DFT results

Be2Cd2HgSe5 in R3m
functional: GGA-PBEsol
incompressibility: 57 GPa

ordered InAs0.2Sb0.8 in I-4m2
functional: GGA-PBEsol
incompressibility: 45 GPa

SrHg2Ga2 in I4/mmm
functional: GGA-PBEsol
incompressibility: 49 GPa

ordered Ca2Si0.5Ge0.5 in R-3m
functional: GGA-PBEsol
incompressibility: 38 GPa

ScZr4Mg in Cmmm
functional: PET-MAD-S 1.6 (machine-learned potential)
remark: doubtful: the cell is unstable against strain in DFT
incompressibility: 59 GPa

Mg7In in Fm-3m
functional: GGA-PBEsol
incompressibility: 39 GPa

Li3AsO4 in I-42m
functional: HSE06 hybrid DFT
incompressibility: 72 GPa

ZrSnSi2CGe3 in Cm
functional: GGA-PBEsol
incompressibility: 81 GPa